DFT results

At the DFT-PBEsol level, VMoSi (space group F4̄3m) shows a formation enthalpy of 0.40 eV/atom.
At the MEAM (force field) level, Mo (space group Im-3m) (+1.5% shear strain between [110] and [001]) shows a ΔE vs. the undeformed cell of 1.259 meV/atom and a shear stress σ_s of 1.727 GPa.
At the DFT (LDA) level, boron monophosphide (space group P6̄m2) shows an average electron effective mass of 0.30 m_e. Experiment gives BP (zincblende, F-43m) an electron mass of 0.67 m_e (300 K).
At the PET-OMAD-S (machine-learned potential) level, ordered Hg₀.₅Zn₀.₅Te (space group P4̄m2) shows an elastic stiffness c44 of 23.90 GPa, a Hill-averaged Poisson ratio of 0.336, a longitudinal acoustic velocity (polycrystalline average) of 3.099 km/s, a polycrystalline transverse sound velocity of 1.541 km/s and a Debye temperature Θ_D from the average sound velocity of 163.6 K.